Simulation summary

At the ωB97M-V/C-PCM//B3LYP-D4 level, the aqueous reaction CH3C(O)OOH + SiF3(AsH2) → CH3COOH + SiF3(OAsH2) (undissociated molecules at 1 mol/L in pure water, no explicit solvent) (remark: checked against only a few measurements) shows a G(products) − G(reactants) at 25 °C of -386.7 kJ/mol. According to ωB97M-V/SMD//B3LYP-D4, the aqueous reaction H3PO4 + Ga(NH2)2(NH3)(NHGa(NH2)2(NH3)) → P(O)(OH)2(OGa(NH2)2(NH3)) + Ga(NH2)3(NH3) (undissociated molecules at 1 mol/L in pure water, no explicit solvent) (remark: checked against only a few measurements) has a G(products) − G(reactants) at 25 °C of -130.7 kJ/mol and an electronic reaction energy of -138.9 kJ/mol.